Simulation summary

AK13 run on AgRbC2 (P42/mmc) finished: mean electron mass = 0.58 electron masses
AM05 run on ordered Sr0.5Ca0.5O (R-3m), 1/1 superlattice finished: mean electron mass = 0.53 electron masses
r2SCAN run on CdAgLaP2 (P3m1) finished: mean electron mass = 0.42 electron masses
HSE06 run on Ag2AlGaS4 (P3m1), 2 + 2 superlattice finished: mean electron mass = 0.42 electron masses
OFR2 run on ordered AgAl0.5Ga0.5O2 (P-3m1), 1/1 superlattice finished: mean electron mass = 0.39 electron masses
r2SCAN run on ordered CsCuS0.5Se0.5 (Amm2) finished: mean electron mass = 0.39 electron masses
vdW-DF-C09 run on Cd5ZnSeSTe4 (P3m1), 2/2 superlattice (remark: doubtful: the gap is so narrow that the bands may be inverted) finished: mean electron mass = 0.06 electron masses
LDA run on MgBaO4 (C2) finished: mean electron mass = 1.18 electron masses
r2SCAN run on PdLuLiSi (F-43m) finished: mean electron mass = 0.40 electron masses
PBEsol run on ordered Zn0.5Cd0.5S0.5Se0.25Te0.25 (C2), 1/1 superlattice finished: mean electron mass = 0.10 electron masses
r2SCAN run on zinc metasilicate (ZnSiO3) (R3c) finished: mean electron mass = 0.34 electron masses
mBJ run on NbSe2H (R3m) finished: mean electron mass = 0.67 electron masses
HLE17 run on CdCu2GeSe2S2 (P-42m), 2/2 superlattice finished: mean electron mass = 0.16 electron masses
r2SCAN run on ordered CsBa0.5Sr0.5Sb (Pmma), 2/2 superlattice finished: mean electron mass = 0.27 electron masses
PBEsol run on ordered PtSn0.5Ge0.5O (Pc), 2/2 superlattice finished: mean electron mass = 0.28 electron masses
r2SCAN run on Al2SSe2 (I41md) finished: mean electron mass = 0.41 electron masses
mBJ run on In2BiYO6 (P-3m1), 1/1 superlattice finished: mean electron mass = 0.57 electron masses
LMBJ run on AcHFI (R3m) finished: mean electron mass = 1.14 electron masses
PBEsol run on potassium thiogallate (KGaS2) (C2) finished: mean electron mass = 0.35 electron masses
LAK run on ordered Sn0.5Si0.5O2 (I-4m2) finished: mean electron mass = 0.32 electron masses
PBEsol run on SrSe2Te (P-421m) (remark: doubtful) finished: mean electron mass = 0.25 electron masses
SCAN+rVV10 run on chalcopyrite MgSiP2 (I-42d) finished: mean electron mass = 0.34 electron masses
MGGAC run on ordered Ga0.5Al0.5Se0.5S0.5 (P3m1) finished: mean electron mass = 0.60 electron masses
PBEsol run on CsBaSb (P63/mmc) finished: mean electron mass = 0.24 electron masses
HLE16 run on AgGa3AsPSe2 (Pm), 2 + 2 superlattice finished: mean electron mass = 0.13 electron masses
PBEsol run on Pb2HfZrO6 (Amm2), 1 + 1 superlattice finished: mean electron mass = 0.34 electron masses
r2SCAN run on GaAlSe3 (Pmm2), 1/1 superlattice finished: mean electron mass = 0.22 electron masses
LDA run on In2SeSH2 (Pm), 2/2 superlattice (remark: doubtful: it relaxed to a cell whose proportions differ from the given one's by over 8%) finished: mean electron mass = 0.24 electron masses
MS1 run on AlScTe3 (Pmm2), 2/2 superlattice finished: mean electron mass = 2.53 electron masses
LDA run on ordered LiTa0.5Nb0.5FeSn (P-4m2), 1/1 superlattice finished: mean electron mass = 0.43 electron masses
MS2 run on ZrTiGe2O8 (I-4m2), 1 + 1 superlattice finished: mean electron mass = 3.70 electron masses
HSE06 run on NbScN2 (R3m) finished: mean electron mass = 0.63 electron masses